First-principles data

DFT-LDA gives a sheet of CoCl2 (+1.2% biaxial strain in its plane) a frequency of the lowest Γ-point optical mode (negative values denote imaginary frequencies) of 158.3 cm⁻¹.
r2SCAN+rVV10 predicts that SnPtTe4 (P-3m1) has a D(E) averaged from about 0.2 eV below to about 0.2 eV above EF of 0.392 states/eV per atom.